Calculated properties

According to r²SCAN, C at the Mo(110)/TaN(0001) coincidence interface with N-terminated WC-type TaN (preferred interstitial site, one solute in every 1.05 nm², 15:14 surface cells coincident, 0.4° twist, TaN lattice strained by 1.4% and -0.7%) (remark: not checked against measurements; an idealized interface, with no sites tried inside the TaN) has an E_seg relative to an interstitial site in bulk Mo (negative if bound) of -2.09 eV. According to r²SCAN, Mo(O) Σ3 (111)/[1-10] symmetric tilt grain boundary, bcc Mo host with O at the boundary (one segregated atom for every 0.69 nm² of boundary) (remark: this method missed its lab check) has an E_seg at the most stable segregation site, relative to an interstitial site in bulk Mo (negative if bound) of -2.67 eV.